DFT results

polar orthorhombic Hf₀.₂₅Zr₀.₇₅O₂ (space group Pca2₁), stress-free, one quasi-random Zr24Hf8O64 cell by r2SCAN+rVV10 -> average effective coordination number of Hf 6.8, average bond length of Hf 2.134 Å, average effective coordination number of Zr 6.8, average bond length of Zr 2.146 Å, average effective coordination number of O 3.4, average bond length of O 2.142 Å
polar orthorhombic Hf₀.₅Zr₀.₅O₂ (space group Pca2₁), (001) film at +1% biaxial strain, one quasi-random Hf16Zr16O64 cell by r2SCAN+rVV10 -> average effective coordination number of Hf 6.7, average bond length of Hf 2.140 Å, average effective coordination number of Zr 6.7, average bond length of Zr 2.152 Å, average effective coordination number of O 3.4, average bond length of O 2.145 Å
antipolar orthorhombic (Pbca) HfO2, clamped to the polar phase's (001) plane at -2% biaxial strain, in its own lowest orientation by r2SCAN+rVV10 -> average effective coordination number of Hf 6.8, average bond length of Hf 2.135 Å, average effective coordination number of O 3.4, average bond length of O 2.132 Å
anatase cell of 16 TiO₂ units with 1 of its titanium atoms replaced by hafnium, stress-free, space group P-4m2 by r2SCAN+rVV10 (remark: not checked against measurements) -> effective CN of Hf atoms 5.9, largest hafnium shift from the ideal position 0.00 Å, largest oxygen shift from the ideal position 0.10 Å
antipolar orthorhombic (Pbca) Hf0.5Zr0.5O2 with S on 3.12% of the anion sites, stress-free, one quasi-random Hf16Zr16O62S2 cell by r2SCAN+rVV10 -> average effective coordination number of Hf 6.7, average bond length of Hf 2.142 Å, average effective coordination number of Zr 6.7, average bond length of Zr 2.158 Å, average effective coordination number of O 3.4, average bond length of O 2.145 Å
o-HfO₂ (Pca2₁, polar) with 1.56% of O sites vacant and uncompensated, clamped to the polar phase's (001) plane at +2% biaxial strain, in its own lowest orientation, Hf32O63 cell by r2SCAN+rVV10 -> average effective coordination number of Hf 6.6, average bond length of Hf 2.139 Å, average effective coordination number of O 3.4, average bond length of O 2.139 Å
rutile-type TiO₂ with 1 Hf substituted for Ti per 8 formula units, (101) film clamped to the lattice of IrO2, space group P-1 by r2SCAN+rVV10 (remark: not checked against measurements; for one orientation of the dopants) -> effective CN of Hf atoms 6, largest hafnium shift from the ideal position 0.00 Å, largest oxygen shift from the ideal position 0.14 Å
o-HfO₂ (Pca2₁, polar) with 3.12% of O sites vacant and uncompensated, (001) film at -2% biaxial strain, Hf32O62 cell by r2SCAN+rVV10 -> average effective coordination number of Hf 6.6, average bond length of Hf 2.112 Å, average effective coordination number of O 3.4, average bond length of O 2.111 Å
perovskite SrHfO3 with 1 Y for Hf and 1 Ta for Hf in 8 formula units, lowest arrangement found, stress-free, space group P-1 by r2SCAN+rVV10 (remark: not checked against measurements) -> effective CN of Hf atoms 6, largest hafnium shift from the ideal position 0.00 Å, average Ta bond length 1.997 Å, shortest Ta–X bond (X = any bonded atom) 1.952 Å, effective CN of Ta atoms 5.9, largest tantalum shift from the ideal position 0.00 Å
perovskite (SrHfO₃)_8 cell with Sc occupying 1 and Ta occupying 1 of the Hf positions, lowest arrangement found, stress-free, space group P-1 by r2SCAN+rVV10 (remark: not checked against measurements) -> effective CN of Hf atoms 6, largest hafnium shift from the ideal position 0.00 Å, average Ta bond length 1.994 Å, shortest Ta–X bond (X = any bonded atom) 1.968 Å, effective CN of Ta atoms 6, largest tantalum shift from the ideal position 0.00 Å
perovskite SrHfO3 with 2 Al for Hf and 1 O vacancy in 8 formula units, lowest arrangement found, stress-free, space group Amm2 by r2SCAN+rVV10 (remark: not checked against measurements) -> effective CN of Hf atoms 6, largest hafnium shift from the ideal position 0.02 Å, average Al bond length 1.875 Å, shortest Al–X bond (X = any bonded atom) 1.785 Å, effective CN of Al atoms 4.9, largest aluminum shift from the ideal position 0.23 Å
N-doped tetragonal (P42/nmc) HfO₂ with N on 3.12% of anion sites and charge-compensating O vacancies on 1.56% of O sites, stress-free, Hf32O61N2 cell by r2SCAN+rVV10 (remark: the tetragonal cell is distorted, and is tetragonal only on average) -> average effective coordination number of Hf 6.6, average bond length of Hf 2.136 Å, average effective coordination number of O 3.3, average bond length of O 2.137 Å, average effective coordination number of N 3.9, average bond length of N 2.144 Å
O-deficient antipolar orthorhombic (Pbca) HfO₂ with 6.25% of the O sites vacant, uncompensated, stress-free, Hf32O60 cell by r2SCAN+rVV10 -> average effective coordination number of Hf 6.4, average bond length of Hf 2.127 Å, average effective coordination number of O 3.4, average bond length of O 2.126 Å
layered Ruddlesden-Popper perovskite Ca₃Hf₂O₇, (001) film at -2% biaxial strain, space group Cmc21 by r2SCAN+rVV10 (remark: not checked against measurements) -> effective CN of Hf atoms 6, largest hafnium shift from the ideal position 0.10 Å, largest oxygen shift from the ideal position 0.68 Å
polar orthorhombic (Pca21) HfO2 with N on 1.56% of the anion sites and F on 1.56% of the anion sites, stress-free, Hf32O62NF cell by r2SCAN+rVV10 -> average effective coordination number of Hf 6.8, average bond length of Hf 2.133 Å, average effective coordination number of O 3.4, average bond length of O 2.131 Å, average effective coordination number of N 3.9, average bond length of N 2.103 Å
CdHfO₃ in its perovskite form, stress-free, space group R3c by r2SCAN+rVV10 (remark: not checked against measurements) -> effective CN of Hf atoms 5.9, largest hafnium shift from the ideal position 0.14 Å, largest oxygen shift from the ideal position 0.60 Å